Simulation summary

1. amorphous In-Ga-Zn oxide (In:Ga:Zn = 3:1:2), H atom (neighbours Zn at 1.71 Å (which has 4 O), Ga at 1.76 Å (5 O); nearest O at 2.55 and 2.60 Å) at interstitial H (charge -1; as H on metal; nearest metals Zn at 1.7 Å, Ga at 1.8 Å, In at 2.6 Å, Ga at 3.2 Å and Zn at 3.2 Å): LAK on r2SCAN geometries (remark: such values missed their lab check, which had only other elements; a learned potential made the glass; usually not the lowest form at this charge) quadrupole coupling C_Q of ²H -0.041 MHz, field-gradient asymmetry η 0.78
2. CHC overlayer on Al$_{3}$Sc(111) with both Al and Sc exposed, in-plane cell area 1.16 nm²: rev-vdW-DF2 (remark: the surface itself rearranges) work function (6.9 per nm²) 3.78 eV
3. Si(100) slab with HBr uptake of 0.8 molecules per square nanometre, built from the bare p(2×2) surface with buckled dimers, surface area of 1.18 nm² per cell: r2SCAN+rVV10 (remark: from a provisional projection) mean Br-Si ICOHP (added Br bonded to 1 Si) -6.18 eV, mean Br-Si bond order ICOBI (added Br bonded to 1 Si) 0.90
4. wurtzite beryllium oxide, Mo interstitial: r2SCAN with HSE06 band edges (remark: a lower state may be missing; less sure for a partly filled d or f shell; the host's gap may be too narrow) transition level above valence band (+1/0) 6.25 eV, transition level below conduction band (+1/0) 3.31 eV, transition level above valence band (0/-2) 8.22 eV, transition level below conduction band (0/-2) 1.35 eV
5. bixbyite indium oxide, C at the O position next to F at the O position, charge state +1: DFT (r2SCAN) Bader charge of O (one atom 4.2 Å from the defect's centre) -1.28 e, Bader charge of O (mean over 2 atoms 5.4 Å from the defect's centre) -1.27 e, Bader charge of O (one atom 5.5 Å from the defect's centre) -1.28 e, Bader charge of In (one atom 5.6 Å from the defect's centre) 1.88 e
6. amorphous In-Ga-Zn oxide (In:Ga:Zn = 1:1:4), Zn atom (bonded to 5 O; to 4 O without the defect; 2.98 Å from the defect) at interstitial H (charge -1; as a hydroxyl; nearest metals Ga at 2.4 Å, Zn at 2.5 Å, Zn at 2.6 Å, Ga at 2.8 Å and Ga at 3.0 Å): DFT (r2SCAN) (remark: such values missed their lab check; a learned potential made the glass; it may ionize in a larger cell; metals trap two of the electrons, and in HSE06 such forms are almost never as stable as charge +1) quadrupole coupling C_Q of ⁶⁷Zn -24.5 MHz, field-gradient asymmetry η 0.20
7. Mo$_{3}$Si(110) slab with one Sn atom substituted at the Mo site 0.6 Å below its Si-terminated surface: RPBE on rescaled rev-vdW-DF2 geometries (remark: the same calculation in rev-vdW-DF2 missed its lab check on pure metals) substitution energy (Sn taken from solid α-Sn, Mo returned to solid Mo) 0.99 eV, segregation energy (from the like site 4.1 Å deep, negative if this site is favored) -1.91 eV
8. Na/Ga co-substituted wurtzite ZnO with cation-site fractions of 8.33% Na and 8.33% Ga, no applied stress, one SQS realization with cell contents Zn$_{40}$Na$_{4}$Ga$_{4}$O$_{48}$, uniformly poled (one domain): DFT (PBEsol) (remark: not checked against measurements; the gap is narrow, which makes responses unsure) piezoelectric constant e33 1.26 C/m², piezoelectric constant e31 -0.56 C/m², piezoelectric constant e15 -0.46 C/m², piezoelectric constant e31,f of a clamped film -1.24 C/m²
9. Cl segregated to the Σ11 (113)[1-10] symmetric tilt GB in face-centred cubic Ir, substituted for Ir, areal solute concentration 1.17 atoms/nm²: r2SCAN + Landauer transport (remark: this method missed its lab check on pure metals' clean boundaries; may not be converged) specific resistance added to the clean boundary's 0.065 fΩ m², specific resistance 0.349 fΩ m², mean electron reflection probability 41.6 %, Landauer conductance per area 1.190 ×10¹⁵ S/m²
10. corundum (alumina), C at the Al position next to the Al vacancy, charge 0, spin 1, about C1 symmetry, nucleus: O with 3 Al at 1.87 to 1.94 Å, 5.09 Å from the atom with the most spin: hybrid DFT (HSE06) (remark: the ground state is unsure) net p spin on the atom (in its PAW sphere) 0.643 electrons
11. Heusler ScAg$_{2}$In, DFT-r2SCAN optimised crystal structure: r2SCAN + spin-orbit coupling + Boltzmann transport with a constant mean free path (remark: the same calculation in r2SCAN missed its lab check; the mean Hall coefficient's sign depends on the scattering that is assumed) ordinary weak-field Hall coefficient at 295 K (negative if electron-like) 0.805 ×10⁻¹⁰ m³/C
12. reaction IrF$_{6}$(g) + 5/2 SiH$_{3}$Cl(g) → IrSi(s) + 3/2 SiF$_{4}$(g) + 5/2 H$_{2}$(g) + 5/2 HCl(g): rev-vdW-DF2 (remark: this method missed its lab check, putting depositions too far uphill) electronic reaction energy -13.35 eV, reaction free energy with each gas at 1 bar (200 °C) -14.98 eV, reaction free energy with each gas at 1 bar (300 °C) -15.30 eV, reaction free energy with each gas at 1 bar (400 °C) -15.62 eV
13. 2nd TS for In-As cleavage with OH⁻(aq) as the etching species and the InCl$_{2}$(H$_{2}$O)-AsH$_{2}$ cluster standing in for InAs, 3 further explicit waters, etchant at 1 mol/L, hydrolysis; at this point: In-As breaks: B3LYP-D4/C-PCM In-As distance (bond to the leaving group) 3.562 Å, magnitude of the imaginary frequency 50 cm-1
14. wurtzite aluminum nitride, C at the Al position, charge 0, spin 1/2, about Cs symmetry, nucleus: N with 1 C at 1.49 Å and 3 Al at 1.94 to 2.00 Å, 1.49 Å from the atom with the most spin, mean of 2 alike: r2SCAN on HSE06 geometries (remark: in a test radical the isotropic part was over 25% off the all-electron value) isotropic ¹⁴N hyperfine coupling a 0.70 MHz, axial ¹⁴N hyperfine coupling b (A∥ = a + 2b) 2.70 MHz
15. H atom transfer from adsorbed TiH(CH$_{3}$)Cl$_{2}$ to the Al-terminated Al$_{3}$Ti(110) surface, leaving Ti(CH$_{3}$)Cl$_{2}$*: harmonic transition-state theory on rev-vdW-DF2 (remark: this method missed its lab check on barriers) log10 of the forward rate constant in s⁻¹ (200 °C) 5.7, log10 of the forward rate constant in s⁻¹ (300 °C) 7.1, log10 of the forward rate constant in s⁻¹ (400 °C) 8.2, log10 of the backward rate constant in s⁻¹ (300 °C, per site at unit coverages) 10.2
16. (2,4-dimethylpentadienyl)(ethylcyclopentadienyl)ruthenium adsorbed on bare θ-TaN(0001), ending in Ta, adsorbed as the whole molecule, 1.12 per square nanometre: r2SCAN+rVV10 (remark: this method missed its lab check; the program warned about an electronic state; partly dissociated, with a bond stretched by over 18%; the surface is metastable, as it has a lower form; at best metastable, as a reacted form is lower in r2SCAN+rVV10) adsorption energy (negative if bound) -5.54 eV